crystal & symmetry & theory & remark & energy of formation [eV/atom] \\
\hline
F6LiPtRb & P-31c & HSE06 & doubtful: it includes the strain energy of another functional's geometry & -2.3 \\
ordered Mg0.5Zn1.5PbTe3 & Pmm2 & SCAN & doubtful: it includes the strain energy of another functional's geometry & -0.4 \\